ZnGaAlTe4 (I-4), T/K = 300 / r2SCAN+rVV10 / frequency below which heat is carried (50%) 34 cm-1 / frequency below which heat is carried (90%) 69 cm-1
CaVF4 (C2/c), T/K = 300 / r2SCAN+U / frequency below which heat is carried (50%) 71 cm-1 / frequency below which heat is carried (90%) 260 cm-1
gamma-triphosphorus pentanitride (Imm2), T/K = 300 / r²SCAN / frequency below which heat is carried (50%) 173 cm-1 / frequency below which heat is carried (90%) 397 cm-1
Ni3B7O13I (F-43c), at 300 K / r2SCAN+U / frequency below which heat is carried (50%) 190 cm-1 / frequency below which heat is carried (90%) 683 cm-1
Ba6IrP2Br3 (C2/m), T/K = 300 / r2SCAN+rVV10 / frequency below which heat is carried (50%) 36 cm-1 / frequency below which heat is carried (90%) 80 cm-1
BaMo2O4(PO4)2 (P2_1/c), T/K = 300 / r²SCAN / frequency below which heat is carried (50%) 52 cm-1 / frequency below which heat is carried (90%) 245 cm-1
LiCeO2 (P2_1/c), T/K = 300 / r2SCAN+U / frequency below which heat is carried (50%) 54 cm-1 / frequency below which heat is carried (90%) 275 cm-1
SrNiPuO6 (C2/c), T/K = 600 / r2SCAN+U / frequency below which heat is carried (50%) 55 cm-1 / frequency below which heat is carried (90%) 159 cm-1
NiIr2F9 (P321), T/K = 300 / r2SCAN+U / frequency below which heat is carried (50%) 43 cm-1 / frequency below which heat is carried (90%) 107 cm-1
Pd17Se15 (Pm-3m), at 600 K / r²SCAN / frequency below which heat is carried (50%) 26 cm-1 / frequency below which heat is carried (90%) 93 cm-1
Ca3SeO6 (R-3), T/K = 600 / r²SCAN / frequency below which heat is carried (50%) 72 cm-1 / frequency below which heat is carried (90%) 161 cm-1
BaY2S4 (Cmcm), T/K = 300 / r2SCAN+rVV10 / frequency below which heat is carried (50%) 48 cm-1 / frequency below which heat is carried (90%) 147 cm-1
Zn3BeTe4 (P-43m), at 600 K / r2SCAN+rVV10 / frequency below which heat is carried (50%) 35 cm-1 / frequency below which heat is carried (90%) 79 cm-1
CdSiAsP (Cc), T/K = 300 / r²SCAN / frequency below which heat is carried (50%) 32 cm-1 / frequency below which heat is carried (90%) 77 cm-1
Ca4Sb2Te (I-42d), T/K = 600 / r2SCAN+rVV10 / frequency below which heat is carried (50%) 42 cm-1 / frequency below which heat is carried (90%) 99 cm-1
Al5Sb3Te3 (Pmm2), T/K = 300 / r2SCAN+rVV10 / frequency below which heat is carried (50%) 49 cm-1 / frequency below which heat is carried (90%) 94 cm-1
Y2HfO5 (Pnma), T/K = 300 / r²SCAN / frequency below which heat is carried (50%) 52 cm-1 / frequency below which heat is carried (90%) 159 cm-1
YAM (YAM), T/K = 300 / r²SCAN / frequency below which heat is carried (50%) 48 cm-1 / frequency below which heat is carried (90%) 232 cm-1
Na5AuO4 (C2/m), T/K = 600 / r²SCAN / frequency below which heat is carried (50%) 60 cm-1 / frequency below which heat is carried (90%) 200 cm-1
BaCaSn (Pnma), T/K = 300 / r²SCAN / frequency below which heat is carried (50%) 35 cm-1 / frequency below which heat is carried (90%) 70 cm-1
Sr5Sn2As6 (Pbam), T/K = 600 / r2SCAN+rVV10 / frequency below which heat is carried (50%) 39 cm-1 / frequency below which heat is carried (90%) 99 cm-1
BaSrMgAsP (Cmc2_1), T/K = 600 / r2SCAN+rVV10 / frequency below which heat is carried (50%) 41 cm-1 / frequency below which heat is carried (90%) 130 cm-1
SrCa5O6 (C2/m), T/K = 600 / r²SCAN / frequency below which heat is carried (50%) 79 cm-1 / frequency below which heat is carried (90%) 232 cm-1
Al2V2O7 (C2/c), T/K = 300 / r2SCAN+U / frequency below which heat is carried (50%) 88 cm-1 / frequency below which heat is carried (90%) 342 cm-1